Ta3Ti [Cmmm, #65] by RPBE => calculated electronic band gap 0.00 eV
AgFLi [P2/m, #10], superlattice with 1/1 periodicity by PBEsol => calculated electronic band gap 0.00 eV
ordered Hf0.5Zr0.25Ti0.25O2 [P-4m2, #115], superlattice with 1/1 periodicity by PBEsol => calculated electronic band gap 2.31 eV
GeSe, sheet, two layers, turned 180°, Ge over a hollow by LDA => calculated electronic band gap 0.72 eV
CTiW [P3m1, #156] by LDA => calculated electronic band gap 0.00 eV
InGaSeTe, sheet, two layers, parallel, Se over a hollow by PBE0@PBE => calculated electronic band gap 1.45 eV
tetragonal BaO2 [I4/mmm] by PW91 => calculated electronic band gap 2.29 eV
MnO6Sr2W [Fm-3m, #225] by RPBE => calculated electronic band gap 0.00 eV